Calculated properties

Ca₇Ga₃N₂ (100) surface (No. 65); DFT (r2SCAN); E_surf 0.7 J/m²
Cd₂InBi₅ (110) surface (No. 8); r2SCAN+rVV10 (remark: perhaps lowered by a distortion); E_surf 0.4 J/m²